Computed values

Calculations on the reaction O-V(C5H5)* + H2O → O-V(OH)* + CpH (co-reactant's ligand exchange; following O-H* + VCp2 → O-V(C5H5)* + CpH; the grafted V is bonded to one O and one OH of the surface) on OH-terminated α-cristobalite SiO2(101), 4.9 single SiOH/nm² (1.63 nm² surface cell) with r2SCAN+rVV10 (remark: this method missed its lab check on barriers; a lower path may exist) yield an activation barrier (from the adsorbed state) of 1.14 eV, a transition-state energy (relative to the separated reactants) of 0.17 eV, a reverse barrier (from an intermediate) of 0.90 eV and an overall barrier (largest rise from any state to a later one, desorption included) of 1.93 eV.
Calculations on the ligand transfer F* + AlCl(CH3)2 → Cl* + AlF(CH3)2, which hands Cl to a top Al atom (originally bonded to 5 F; already with 2 Cl in place of as many F) on α-AlF3(01-12) (CN = 5 site) (1.92 nm² surface cell) with RPBE//r2SCAN+rVV10 (remark: r2SCAN+rVV10 missed its lab check on barriers; a higher saddle may lie on the way; a lower path may exist; other bonds change too; the barrier may be largely the molecule's release from another site) yield an activation barrier (from the adsorbed state) of 2.58 eV, a transition-state energy (relative to the separated reactants) of 1.63 eV and a reverse barrier (from the adsorbed products) of 0.58 eV.
With rev-vdW-DF2//r2SCAN+rVV10, we obtain for the etch step (*N)2(*NH)Si(OH) + H2O(g) + H2O(g) → (*N)(*NH)Si(OH)2 + *NH + H2O(g) (H2O breaking the Si-N back bond (to *N), with a second H2O as the proton's relay) on β-Si3N4(0001) with 6.0 NH2 and 6.0 NH per nm² (1.50 nm² cell) (remark: r2SCAN+rVV10 missed its lab check on barriers; a lower path may exist) an activation barrier (from the adsorbed state) of 2.01 eV, a transition-state energy (relative to the separated reactants) of 0.99 eV, a reverse barrier (from the adsorbed products) of 0.27 eV and an overall barrier (largest rise from any state to a later one, desorption included) of 2.05 eV.
Calculations on the etch step F2(g) → F (on a further Ge) + F (on the site's neighbour Ge and the site's own Ge), with the surface's Ge-Ge (the named bond) parted (the first reaction of F2 near the Ge-Ge back bond of (*Ge)2GeF2; once the site has reacted with 1 HF) on H-Ge(111) surface with each top Ge atom singly terminated (1.25 nm² surface cell) with r2SCAN+rVV10 (remark: this method missed its lab check on barriers; another bond may react more easily; no saddle was found) yield an activation barrier (from the start of the path) of 0.00 eV.
With HSE06-D3(BJ)//r2SCAN+rVV10 with a ωB97M-V cluster correction, we obtain for the etch step (*Si)3Si(OH) + HF(g) + HF(g) → (*Si)3SiF + HF(g) + H2O(g) (HF replacing OH, with a second HF as the proton's relay) on OH-terminated Si(111) (one OH per top-layer Si) (1.15 nm² surface cell) (remark: r2SCAN+rVV10 missed its lab check on barriers; a higher saddle may lie on the way) an activation barrier (from the adsorbed state) of 1.09 eV, a transition-state energy (relative to the separated reactants) of -0.40 eV, a reverse barrier (from the adsorbed products) of 1.15 eV and an overall barrier (largest rise from any state to a later one, desorption included) of 1.25 eV.
Calculations on the ligand transfer F* + Hacac → acac* + HF, which hands acac to a top Hf atom (originally bonded to 6 F) on HfF4(-111) (1.78 nm² cell) with ωB97M-V//r2SCAN+rVV10 (remark: r2SCAN+rVV10 missed its lab check on barriers) yield an activation barrier (from the adsorbed state) of 0.91 eV, a transition-state energy (relative to the separated reactants) of -0.80 eV and a reverse barrier (from the adsorbed products) of 0.63 eV.
With r2SCAN+rVV10, we obtain for the reaction W(CO)6 → W(CO)5* + CO (neutral ligand's displacement) on (0001)-oriented α-Al2O3 with a hydroxylated surface, 15.3 bridge-bonded OH per nm² (1.37 nm² surface cell) (remark: not checked against measurements; a lower path may exist) an activation barrier (from the adsorbed state) of 1.64 eV, a transition-state energy (relative to the separated reactants) of 1.19 eV, a reverse barrier (from the adsorbed products) of 0.80 eV and an overall barrier (largest rise from any state to a later one, desorption included) of 1.64 eV.
Calculations on the etch step (*Si)GeF3 + HF(g) + H2O(g) → *SiH + GeF4(g) + H2O(g) (HF breaking the last Ge-Si back bond, with H2O as the proton's relay; once the site has reacted with 2 HF) on (2×1) Si0.5Ge0.5(100) with one hydrogen atom chemisorbed on each atom of the surface dimers (reacting Ge initially has nearest neighbors F at 1.73, 1.75 and 1.75 Å and Si at 2.39 Å and loses its bond to the one at 2.39 Å, 1.22 nm² cell) with rev-vdW-DF2//r2SCAN+rVV10 (remark: r2SCAN+rVV10 missed its lab check on barriers; a lower path may exist; one random arrangement of the alloy) yield an activation barrier (from the adsorbed state) of 2.28 eV and a transition-state energy (relative to the separated reactants) of 1.31 eV.
Calculations on the etch step *Hf + *OH + HF(g) + HF(g) → *Hf-F + HF(g) + H2O(g) (HF turning OH into H2O, with a second HF as the proton's relay) on hydroxylated monoclinic HfO2(-111), with 2.3 terminal OH and 2.3 bridging OH per nm² (1.31 nm² cell) with r2SCAN+rVV10 (remark: not checked against measurements; no saddle was found) yield an activation barrier (from the start of the path) of 0.00 eV.